Computed values

CoFeZr (space group Imma), (001) facet
functional: DFT (r2SCAN)
surface energy γ: 2.4 J/m²

InNi₄Sc (space group F-43m), (100) facet, nonmagnetic calculation
functional: r²SCAN+rVV10
surface energy γ: 2.2 J/m²

Hf4N3 (space group R-3m), (10-17) surface
functional: DFT (PBEsol)
surface energy γ: 1.8 J/m²

Cl₄Nb (space group C2/m), (100) facet
functional: r²SCAN+rVV10
surface energy γ: 0.1 J/m²